DFT results

| compound | case | functional | remark | open-circuit longitudinal sound velocity along the c axis [km s⁻¹] |
|---|---|---|---|---|
| Mg-doped wurtzite ZnS with Mg on 25% of cation sites | fully relaxed, single Zn36Mg12S48 SQS | r2SCAN+rVV10 | not checked against measurements | 6.14 |
| wurtzite-type GaN with strontium substituted on 4.17% and germanium on 4.17% of the cation sites | fully relaxed, single Ga44Sr2Ge2N48 SQS | hybrid DFT (HSE06) | not checked against measurements | 7.86 |